First-principles data

We ran transition-state theory on RPBE//r2SCAN+rVV10 on the etch step (*O)3SiF + NH3(g) → (*O)2SiF(NH2) + *OH (NH3 breaking the Si-O back bond) on α-cristobalite SiO2(101) with 4.9 single silanols per nm² (1.63 nm² cell) (remark: r2SCAN+rVV10 missed its lab check on barriers; a higher saddle may lie on the way) and found that its log10 of the rate of crossing the barrier in s⁻¹ (from the gas at 1 Torr, per free site, 250 °C) is -12.4, its log10 of the rate of crossing the barrier in s⁻¹ (from the gas at 1 Torr, per free site, 600 °C) is -6.6, its log10 of the rate constant of crossing the barrier in s⁻¹ (from the adsorbed state, 25 °C) is -19.7, its log10 of the rate constant of crossing the barrier in s⁻¹ (from the adsorbed state, 250 °C) is -6.1 and its log10 of the rate constant of crossing the barrier in s⁻¹ (from the adsorbed state, 600 °C) is 1.0.
We ran r2SCAN ΔSCF on Sn on the Ga site next to a vacancy on the Ga sublattice in β-Ga$_2$O$_3$ (charge -2, on the Ga site with 4 O at 1.84 to 1.87 Å, atom: O with 2 Ga at 1.83 to 1.93 Å and 1 Sn at 2.06 Å, 1.9 Å from the defect) (remark: such values missed their lab check) and found that its core-level O 1s binding-energy shift (relative to the same site in the perfect crystal) is -0.98 eV, its core-level O 1s binding-energy shift (relative to the mean over O's sites in the perfect crystal) is -0.86 eV, its initial-state part of the O 1s shift (relative to the same site in the perfect crystal) is -0.88 eV and its final-state (screening) part of the O 1s shift (relative to the same site in the perfect crystal) is -0.10 eV.
When an N atom (bonded to H, 2 C and Hf) of intact adsorbed Hf(NMe2)4 on H/Ru(0001) (1 ML, fcc hollow) (adsorption density 0.99 nm⁻²) is calculated with r2SCAN ΔSCF on r2SCAN+rVV10 geometries (remark: not checked against measurements; partly dissociated, with a bond stretched by over 18%; a bond of the surface opens), the core-level N 1s binding-energy shift (relative to N bonded to 2 C and Hf in gaseous Hf(NMe2)4, after adding the adsorbate-free surface's work function) is 1.32 eV, the initial-state part of the N 1s shift (relative to N bonded to 2 C and Hf in gaseous Hf(NMe2)4, after adding the adsorbate-free surface's work function) is 2.66 eV and the final-state (screening) part of the N 1s shift (relative to N bonded to 2 C and Hf in gaseous Hf(NMe2)4, after adding the adsorbate-free surface's work function) is -1.34 eV.
When the initial uptake of (1-ethyl-1,4-cyclohexadiene)(ethylbenzene)ruthenium after the inhibitor acetylacetone (enol) (100 Pa; a layer with a one-molecule gap in each cell wherever it stays) on bare Ru(0001) versus amorphous SiO2 with 4.1 OH per nm² (precursor at 10 Pa) is calculated with transition-state theory on r2SCAN+rVV10 (no better than guessing on published processes) (remark: this method missed its lab check on sticking probabilities; first steps on ideal surfaces, not a film's selectivity; one patch of a glass that a learned potential made; the limits are for a further step that takes 1 s or no time; the reference surface relaxed to a lower form; the slab has a lower form; this approach missed its lab check on selectivity; uptake on Ru(0001) is rough; uptake on SiO2 is rough), the lower limit of log10 of the uptake rate on Ru(0001) over that on SiO2 (150 °C) is -16.8, the lower limit of log10 of the uptake rate on Ru(0001) over that on SiO2 (250 °C) is -14.1, the lower limit of log10 of the uptake rate on Ru(0001) over that on SiO2 (350 °C) is -11.8, the upper limit of log10 of the uptake rate on Ru(0001) over that on SiO2 (150 °C) is -12.4, the upper limit of log10 of the uptake rate on Ru(0001) over that on SiO2 (250 °C) is -6.9 and the upper limit of log10 of the uptake rate on Ru(0001) over that on SiO2 (350 °C) is -4.2.
When a C atom (bonded to 3 H and C; C-C 1.54 Å) of intact adsorbed GaEt3 on bare amorphous InGaZnO4 (coverage 0.86 per nm²) is calculated with PBEsol ΔSCF on r2SCAN+rVV10 geometries (remark: not checked against measurements; one small patch, and a learned potential made the glass; partly dissociated, with a bond stretched by over 18%; at best metastable, as a reacted form is lower), the core-level C 1s binding-energy shift (relative to C bonded to 3 H and C in gaseous GaEt3) is 0.47 eV.
When the reaction Si-N + H2 → Si-H + H-N of one molecule with one Si-N bond in hydrogenated amorphous silicon carbonitride (SiCN:H) with 39% H (modelled as Si36N22C28H54) (at one 1.77 Å bond picked for a low product, with the attacked Si bonded to 1 H, 1 N and 2 C, and the leaving N to 1 H and 2 Si at angles of 114° and 121° to the bond, in the product) is calculated with r2SCAN+rVV10 (remark: the glass is a bond-switching model), the distance from the attacked Si to the leaving N is 4.57 Å, the distance from the attacked Si to the molecule's attacking H is 1.49 Å, the distance from the molecule's attacking H to the transferred H is 4.04 Å and the distance from the leaving N to the transferred H is 1.01 Å.
We ran PBE0-D3(BJ)//ωB97X-D3(BJ) on the reaction SiF$_2$Cl$_2$(g) + e⁻ → SiF$_2$Cl⁺(g) + Cl⁻(g) + e⁻ (remark: not checked against measurements) and found that its thermochemical threshold energy at 0 K is 9.95 eV.
We ran ωB97M-V//ωB97X-D3(BJ) on gaseous AlMe(NH2)2 (name: diamido(methyl)aluminium) and found that its N 2p share of the orbital emptied by vertical ionization is 99 % and its root-mean-square radius of the orbital emptied by vertical ionization is 1.9 Å.
We ran r2SCAN+rVV10//rev-vdW-DF2 on adsorbed HCOOH on Mo(110) (cyclopentadienyl precoverage 2.3 nm⁻²) (periodic surface cell of 1.75 square nanometres) (remark: the same calculation in rev-vdW-DF2 missed its lab check on clean surfaces) and found that its adsorption energy (negative if bound) is -1.88 eV.
When the aqueous cleavage of the Ge-H bond of Ge(GeH3)2(OH)-H (a cluster model of germanium) by HF (3 further explicit waters, etchant at 1 mol/L, direct path with no adduct) is calculated with ωB97M-V/SMD//B3LYP-D4 (remark: this method missed its lab check), the electronic energy of the reactant complex relative to the separated reactants is -36.5 kJ/mol, the electronic energy of the transition state relative to the separated reactants (Ge-F forms, Ge-H breaks and H transfer) is 76.8 kJ/mol and the electronic energy of the product complex relative to the separated reactants is -47.9 kJ/mol.
When the gas-phase dissociative electron attachment e⁻ + Hf(OMe)4(NCMe) → Hf(OMe)4⁻ + MeCN (NCMe: acetonitrile) is calculated with ωB97M-V//ωB97X-D3(BJ) (remark: not checked against measurements), the thermochemical threshold energy at 0 K is 1.08 eV.
When a Ga atom (bonded to 4 O; 3.38 Å from the defect) at interstitial H (charge -1; as a hydroxyl; nearest metals In at 2.6 Å, In at 2.7 Å, In at 3.0 Å, Zn at 3.0 Å and In at 3.2 Å) in amorphous In-Ga-Zn-O (In:Ga:Zn = 4:2:3) is calculated with DFT-r2SCAN (remark: such values missed their lab check; a learned potential made the glass; metals trap two of the electrons, and in HSE06 such forms are almost never as stable as charge +1), the quadrupole coupling C_Q of ⁷¹Ga is 6.6 MHz and the field-gradient asymmetry η is 0.64.
When the reaction Hf(MeCp)2Me(OMe) → Hf(MeCp)2(OMe)* + Me* (Hf(MeCp)2Me(OMe) = methoxo(methyl)bis(methylcyclopentadienyl)hafnium) at a full inhibitor layer of acetylacetone (enol) (bound by Hacac → C5H7O2* + ½ H2; 2.7 per nm²), less one molecule per cell, on bare Cu(111) (1.48 nm² cell, gas at 10 Pa) is calculated with transition-state theory on optB88-vdW//r2SCAN+rVV10 (remark: not checked against measurements; a lower path may exist; from a constrained structure, not a true saddle; the inhibitors move aside, over an unknown barrier; the product can fall back, so it assumes a further step that takes 1 s; with estimated vibrations), the log10 of the net rate per site in s⁻¹, ignoring competing reactions (150 °C) is -10.0, the log10 of the net rate per site in s⁻¹, ignoring competing reactions (250 °C) is -10.8 and the log10 of the net rate per site in s⁻¹, ignoring competing reactions (350 °C) is -11.5.
We ran PBE0-D3(BJ) on the gas-phase reaction Zr(SiMe3)(OMe)3 → Zr(OMe)3 + SiMe3 and found that its Zr-Si distance to the leaving ligand in the reactant is 2.766 Å, its total Wiberg-Mayer bond order to the leaving ligand is 0.83, its relaxed force constant of the bond that breaks is 101 N/m, its Bader charge on the leaving ligand in the reactant is -0.40 e and its electronic dissociation energy to unrelaxed fragments is 253 kJ/mol.
We ran HSE06 on r2SCAN+rVV10 geometries on rock salt AlN with Ca on 16.7% of the cation sites and V on 8.33% of the cation sites (stress-free, one quasi-random Al36Ca8V4N48 cell) (remark: the same calculation in r2SCAN+rVV10 missed its lab check) and found that its energy relative to the wurtzite phase is 300.4 meV per formula unit.
When the reaction APTES → Si(OEt)2(C3H8N)* + OEt* (with further changes of bonds; APTES = (3-aminopropyl)triethoxysilane) on amorphous HfO$_2$ with 6.7 OH/nm² (A = 1.19 nm², P = 10 Pa) is calculated with transition-state theory on HSE06-D3(BJ)//r2SCAN+rVV10 (remark: r2SCAN+rVV10 missed its lab check on sticking probabilities; a lower path may exist; one patch of a glass that a learned potential made; other bonds change too; the product can fall back, so it assumes a further step that takes 1 s), the log10 of the net rate per site in s⁻¹, ignoring competing reactions (150 °C) is -1.1, the log10 of the net rate per site in s⁻¹, ignoring competing reactions (250 °C) is 1.2, the log10 of the net rate per site in s⁻¹, ignoring competing reactions (350 °C) is 2.2 and the log10 of the net rate per site in s⁻¹, ignoring competing reactions (450 °C) is 0.0.
We ran DFT-HSE06 on Ca-substituted wurtzite ZnO (41.7% cation-site substitution) (σ = 0, single SQS configuration, Zn$_{28}$Ca$_{20}$O$_{48}$) (remark: not checked against measurements) and found that its lattice constant a is 3.495 Å and its lattice constant c is 5.248 Å.
When gaseous NbH(OEt)4 is calculated with PBE0-D3(BJ), the dipole moment is 1.78 D, the HOMO energy is -7.20 eV, the calculated HOMO-LUMO gap is 6.45 eV, the zero-point energy is 758.9 kJ/mol, the standard entropy at 298 K is 601 J/(mol K) and the harmonic wavenumber of the strongest infrared band is 1162 cm-1.
When C on Se's site in free-standing monolayer WSe2 (2H) under 2% biaxial compression is calculated with DFT-HSE06, the most stable charge with Fermi level in mid gap is 0.00 e, the highest stable charge is 0.00 e and the lowest stable charge is -1 e.
When AlClF(ads) → AlF(ads) + Cl(ads) on Al-terminated Al$_3$Ta(110) is calculated with rev-vdW-DF2, the Al-Cl distance in the transition state (breaking bond) is 3.64 Å, the magnitude of the transition state's imaginary frequency (rigid slab) is 48 cm-1, the net Bader charge on the adsorbate in the transition state is -1.15 e and the zero-point correction to the forward barrier is -0.02 eV.
We ran optB86b-vdW on r2SCAN geometries on vacancy-mediated Na diffusion in Ti$_5$Si$_3$ (P6$_3$/mcm, #193) (Ti-site substitutional–vacancy pair, vacancy also on the Ti site) (remark: not checked against measurements) and found that its solute-vacancy binding energy (positive if they attract) is 0.17 eV.
When an O atom (bonded to 1 In and 3 Zn; 3.96 Å from the defect) at an O vacancy holding two H (charge 0; as two H on metals; the missing O was bonded to 3 In and 1 Zn; nearest metals In at 2.1 Å, Zn at 2.1 Å, In at 2.2 Å, In at 2.6 Å and Zn at 2.9 Å) in amorphous In-Zn-O with In:Zn = 1:3 is calculated with DFT-r2SCAN (remark: such values missed their lab check; a learned potential made the glass), the quadrupole coupling C_Q of ¹⁷O is -2.47 MHz and the field-gradient asymmetry η is 0.71.
We ran HSE06 on r2SCAN+rVV10 geometries on vacancy-compensated Ni-doped HfO$_2$ in the antipolar Pbca structure, 6.25% Ni on cation sites, 3.12% V_O on O sites (σ = 0, single SQS configuration, Hf$_{30}$Ni$_2$O$_{62}$) (remark: not checked against measurements) and found that its energy relative to the polar Pca21 phase is -4.7 meV per formula unit.
We ran scalar-relativistic r2SCAN on an isolated pair of neutral Mn and Lu atoms (lowest electronic state found, relative to the separate atoms) (remark: not checked against measurements) and found that its interaction energy (0.7 Å apart) is 638.8 eV, its interaction energy (0.8 Å apart) is 354.4 eV, its interaction energy (0.9 Å apart) is 201.1 eV, its interaction energy (1 Å apart) is 117.3 eV, its interaction energy (1.1 Å apart) is 69.61 eV and its interaction energy (1.2 Å apart) is 41.46 eV.